Computed values

With DFT (r2SCAN), we obtain for interstitial O near the interfaces of the HfO2/SiO2 stack on Si(110) (4.0 Å into the amorphous HfO2 from interface 3, the second interface of SiO2 with HfO2, bonded to 2 Hf + 1 O at charge 0, bonded to 3 Hf at charge -2, Fermi level at the VBM of Si, against O2 molecules) (remark: one site in one model; not checked against measurements) a formation energy of the defect with charge q = 0 of 0.42 eV.
Calculations on SiH3 on Ni/Si-terminated NiSi(111) in the presence of preadsorbed CH2CHCH2 (1.7 × 10¹⁴ cm⁻²) (1.16 nm² of surface per periodic cell) with optB88-vdW//rev-vdW-DF2 (remark: the same calculation in rev-vdW-DF2 missed its lab check on clean surfaces) yield a formation energy relative to SiH4(g) and H2(g) of -0.89 eV and an adsorption energy relative to that on the clean surface (positive = destabilized) of -0.01 eV.
With DFT (r2SCAN), we obtain for an O vacancy near the interface of Al2O3 on In0.5Ga0.5As(110) (5.5 Å into the amorphous Al2O3 from interface 2, the lower (110) face of In0.5Ga0.5As against Al2O3, at a site bonded to 3 Al, Fermi level at the VBM of In0.5Ga0.5As, against O2 molecules) (remark: one site in one model; not checked against measurements) a formation energy of the defect with charge q = 0 of 6.65 eV.
With rev-vdW-DF2, we obtain for CHCHCC(ads) on Ir(100) (remark: this method missed its lab check) a formation energy relative to CH4(g) and H2(g) of 3.60 eV.
Calculations on C5H5 on Rh(100) with optB88-vdW//rev-vdW-DF2 (remark: the same calculation in rev-vdW-DF2 missed its lab check) yield a formation energy relative to CH4(g) and H2(g) of 3.24 eV.
With HISS, we obtain for Zn_i point defect near the interface of a-HfO2 on a-InGaZn4O7 (3.9 Å into the amorphous InGaZn4O7 from interface 2, bonded to 4 O at charge +2, Fermi level at the VBM of amorphous InGaZn4O7, against hcp Zn) (remark: one site in one model; the defect moves or rebonds away from this site; a hybrid's energy for a metal is a doubtful reference; not checked against measurements) a formation energy of the defect with charge q = +2 of -6.52 eV.
With optB88-vdW//rev-vdW-DF2, we obtain for Si(CH3)2(CHCH2) adsorbed on Al/Cu-terminated θ-CuAl2(101) (remark: the same calculation in rev-vdW-DF2 missed its lab check) a formation energy relative to CH4(g), SiH4(g) and H2(g) of 2.12 eV.
Calculations on missing O atom near the interface of amorphous La2O3 with amorphous HfO2 (5.7 Å into a-La2O3 from interface 1, 4 La neighbors, EF = E_VBM(a-La2O3), O2 molecule reference) with DFT (r2SCAN) (remark: one site in one model; a lower electronic state wasn't relaxed; not checked against measurements) yield a formation energy of the defect with charge q = 0 of 6.45 eV.
With hybrid DFT (HSE06), we obtain for one F atom replacing one O atom in amorphous Ga-Zn oxide (Ga:Zn atomic ratio 2:1) (mean over 5 sites with 2 Ga around the defect's anion, Fermi level at the conduction band minimum, against ½F2 and ½O2) (remark: a learned potential made the glass; not checked against measurements) a formation energy at charge -1 of 0.37 eV.
Calculations on O-vacancy defect near the interface between Al2O3 and Si(001) (2.3 Å into the amorphous Al2O3 from interface 2, the lower (001) face of Si against Al2O3, at a site bonded to 3 Al, Fermi level at the VBM of Si, against O2 molecules) with DFT (r2SCAN) (remark: one site in one model; includes a wider rearrangement of the stack; not checked against measurements) yield a formation energy of the defect with charge q = +1 of 5.58 eV.
With rev-vdW-DF2, we obtain for C5H5 on Cu(111) (remark: this method missed its lab check) a formation energy relative to CH4(g) and H2(g) of 5.21 eV.
Calculations on Al(CH3) adsorbed on Al/Rh-terminated RhAl(110) precovered with 15.8 Al per nm² (1.01 nm² cell) with rev-vdW-DF2 (remark: this method missed its lab check on clean surfaces; the surface itself rearranges) yield a formation energy referenced to solid Al and gas-phase CH4 and H2 of 0.33 eV and an adsorption energy relative to that on the clean surface (positive = destabilized) of 1.28 eV.
With hybrid DFT (HSE06), we obtain for oxygen vacancy (V_O) in amorphous indium zinc oxide with In:Zn = 1:2 (mean over 9 sampled sites with 1 In + 3 Zn around O, Fermi level at the conduction band bottom, relative to ½O2) (remark: a learned potential made the glass; not checked against measurements) a formation energy at charge +2 of 2.54 eV.
With r2SCAN+rVV10//rev-vdW-DF2, we obtain for C2/D0_23-ZrAl3(110) (Al-terminated) (remark: the same calculation in rev-vdW-DF2 missed its lab check) a formation energy relative to CH4(g) and H2(g) of 4.14 eV.
Calculations on interstitial O in amorphous In-Zn oxide (In:Zn = 1:3) (at a site where it rests at charge 0 as a peroxide ion, with O bonded to Zn at 1.98 Å, Zn at 2.00 Å, and O bonded to Zn at 1.99 Å, In at 2.14 Å, Fermi level at the conduction band minimum, against ½O2) with DFT (r2SCAN) (remark: a learned potential made the glass; not checked against measurements, and a related check on crystals missed; one site in one model; includes a lasting rearrangement of the glass) yield a formation energy at charge -2 of -0.22 eV.
Calculations on interstitial oxygen near the interfaces of SiO2 on the polar basal faces of 4H-SiC (0.3 Å into the 4H-SiC from interface 1, the Si face, (0001), of 4H-SiC against SiO2, bonded to 1 C + 1 Si at charge 0, bonded to 4 Si at charge -2, Fermi level at the VBM of 4H-SiC, against O2 molecules) with hybrid DFT (HSE06) (remark: one site in one model; its depth differs with its charge; not checked against measurements) yield a formation energy of the defect with charge q = -1 of 5.38 eV and a formation energy of the defect with charge q = -2 of 6.43 eV.
Calculations on atomic H adsorbed on Mo(321) precovered with 2.4 (Cp) per nm² (1.67 nm² cell) with RPBE//rev-vdW-DF2 (remark: the same calculation in rev-vdW-DF2 missed its lab check on clean surfaces; the layer has a lower arrangement that the search missed) yield an E_form (ref. H2(g)) of -0.53 eV.
With DFT (r2SCAN), we obtain for F on O's site in amorphous InGaZnO4 (at an O site originally bonded to Ga at 1.89 Å, Ga at 1.89 Å, In at 2.20 Å, Fermi level at the conduction band minimum, against ½F2 and ½O2) (remark: a learned potential made the glass; not checked against measurements; one site in one model; includes a lasting rearrangement of the glass) a formation energy at charge +1 of -1.29 eV.
Calculations on CCHCH2CHCCHCO(ads) on Pt(111) with rev-vdW-DF2 (remark: this method missed its lab check) yield a formation energy relative to CH4(g), H2O(g) and H2(g) of 6.87 eV.
Calculations on interstitial H near the interfaces of the Hf0.5Zr0.5O2/SiO2 stack on Si(001) (2.1 Å into the amorphous SiO2 from interface 2, the first interface of SiO2 with Hf0.5Zr0.5O2, bonded to 1 O at charge +1, bonded to 1 Hf at charge -1, Fermi level at the VBM of Si, against H2 molecules) with HISS (remark: one site in one model; not checked against measurements) yield a formation energy of the defect with charge q = -1 of 0.81 eV.
With HISS, we obtain for F on O's site in amorphous Ga-Zn oxide (Ga:Zn = 1:1) (at an O site originally bonded to Ga at 1.86 Å, Ga at 1.87 Å, Zn at 1.93 Å, Fermi level at the conduction band minimum, against ½F2 and ½O2) (remark: a learned potential made the glass; not checked against measurements; one site in one model; includes a lasting rearrangement of the glass) a formation energy at charge -1 of -0.85 eV.
Calculations on O_i point defect near the interface of a-Al2O3 on a-InGaZnO4 (0.5 Å into the amorphous InGaZnO4 from interface 2, bonded to 1 O + 1 Zn at charge +2, bonded to 1 Al + 2 In + 1 Zn at charge -2, Fermi level at the VBM of amorphous InGaZnO4, against O2 molecules) with DFT (r2SCAN) (remark: one site in one model; includes a wider rearrangement of the stack; not converged with the cell's size; its depth differs with its charge; not checked against measurements) yield a formation energy of the defect with charge q = -2 of 2.05 eV.
With RPBE//rev-vdW-DF2, we obtain for RuCl(CO)3 adsorbed on Al/Ru-terminated RuAl(110) (remark: the same calculation in rev-vdW-DF2 missed its lab check) an E_form (ref. Ru(s), CH4(g), H2O(g), HCl(g), H2(g)) of 3.83 eV.
Calculations on CHCHC adsorbed on Ru(0001) precovered with 9.8 O per nm² (1.02 nm² cell) with r2SCAN+rVV10//rev-vdW-DF2 (remark: the same calculation in rev-vdW-DF2 missed its lab check on clean surfaces) yield a formation energy relative to CH4(g) and H2(g) of 4.08 eV and an adsorption energy relative to that on the clean surface (positive = destabilized) of 1.26 eV.
With DFT (r2SCAN), we obtain for a vacant O site near the interface between SiO2 and relaxed Si0.25Ge0.75(001) (site with bonds to 2 Si in the amorphous SiO2 layer, 1.5 Å from interface 1, EF at the top of the Si0.25Ge0.75 valence band, with respect to O2 molecules) (remark: one site in one model; not converged with the cell's size; not checked against measurements) a formation energy of the defect with charge q = +2 of 7.31 eV.
Calculations on interstitial H near the interface of SiO2 on Si0.75Ge0.25(001) strained to Si (1.0 Å into the amorphous SiO2 from interface 2, bonded to 1 O at charge +1, bonded to 1 Si at charge -1, Fermi level at the VBM of Si0.75Ge0.25, against H2 molecules) with HISS (remark: one site in one model; its rebonding leaves an atom further out short of a bond; not checked against measurements) yield a formation energy of the defect with charge q = 0 of 1.36 eV.
Calculations on SiH2Cl adsorbed on Si-terminated CoSi2(111) precovered with 3.6 CO per nm² (1.12 nm² cell) with rev-vdW-DF2 (remark: this method missed its lab check on clean surfaces) yield a formation energy relative to SiH4(g), HCl(g) and H2(g) of -1.40 eV and an adsorption energy relative to that on the clean surface (positive = destabilized) of 0.34 eV.
Calculations on CH_ad on the Si termination of tetragonal WSi2(112) already bearing F adatoms at an areal density of 4.8 nm⁻² (1.24 nm² of surface per periodic cell) with rev-vdW-DF2 (remark: this method missed its lab check on clean surfaces) yield a formation energy relative to CH4(g) and H2(g) of 0.83 eV.
With r2SCAN+rVV10//rev-vdW-DF2, we obtain for SiH2I* on NiSi2(111) (Si-terminated) with 6.1 I per nm² pre-adsorbed (1.15 nm² of surface per periodic cell) (remark: the same calculation in rev-vdW-DF2 missed its lab check on clean surfaces) a formation energy relative to SiH4(g), HI(g) and H2(g) of -1.14 eV and an adsorption energy relative to that on the clean surface (positive = destabilized) of 0.54 eV.
With r2SCAN+rVV10//rev-vdW-DF2, we obtain for Al(CH3)2 adsorbed on Al/Sc-terminated Al3Sc(111) precovered with 8.6 Br per nm² (1.16 nm² cell) (remark: the same calculation in rev-vdW-DF2 missed its lab check on clean surfaces; the layer rearranges into a higher form than its reference, and a lower one may exist; an adsorbed state may be short-lived) a formation energy referenced to solid Al and gas-phase CH4 and H2 of 0.75 eV.
Calculations on an O vacancy near the Al2O3/Ga-terminated GaAs(001) interface (4.7 Å into the amorphous Al2O3 from interface 2, the lower cation-terminated (001) face of GaAs against Al2O3, at a site bonded to 4 Al, Fermi level at the VBM of GaAs, against O2 molecules) with HISS (remark: one site in one model; not checked against measurements) yield a formation energy of the defect with charge q = +1 of 5.89 eV and a formation energy of the defect with charge q = 0 of 7.14 eV.
With rev-vdW-DF2, we obtain for NH adsorbate on NiAl(100), Al-terminated (remark: this method missed its lab check) a formation energy relative to NH3(g) and H2(g) of -0.92 eV.